Simulation summary

- one Mo atom on free-standing monolayer 1H-MoSe2 with a vacancy of one Mo and three of its Se neighbours (cut from the upper face): HSE06+rVV10 on r²SCAN+rVV10 geometries (remark: not checked against measurements; a lower path may be missing; leaving the opening costs more) penetration barrier from above, relative to the landing site 1.22 eV, activation energy for passing through the sheet from below, starting from the landing site 0.99 eV
- single Pb adatom on a defect-free, free-standing h-BN monolayer: rev-vdW-DF2 on r²SCAN+rVV10 geometries (remark: not checked against measurements; assumes that the spin changes freely) trans-sheet penetration energy barrier measured from the as-landed position 10.08 eV
- Sb/1H-TaS2 free-standing monolayer with one S2 double vacancy, both S atoms of a column removed (one Sb atom): r²SCAN+rVV10 on rev-vdW-DF2 geometries (remark: not checked against measurements; noisy, as this method makes the sheet falsely magnetic) trans-sheet penetration energy barrier measured from the as-landed position 0.76 eV
- Sn single atom + 2 V_S2 (adjacent columns) in free-standing 1H-MoS2 monolayer: r²SCAN+rVV10 (remark: not checked against measurements) trans-sheet penetration energy barrier measured from the as-landed position 2.46 eV